DFT results

Q: What does r2SCAN give for mercury(II) sulfate (space group #31)?
A: The E$_{hull}$ is 0.0 meV atom⁻¹, the cohesive energy (E$_{coh}$) is 3.60 eV atom⁻¹, the calculated density is 6.39 g/cc and the DFT+SOC formation energy is -1.126 eV atom⁻¹.
In the lab, HgSO4 (Pmn21) shows a density of 6.47 g/cm³ (orthorhombic, 298 K) and a formation enthalpy of -704.2 kJ/mol (orthorhombic, 298 K).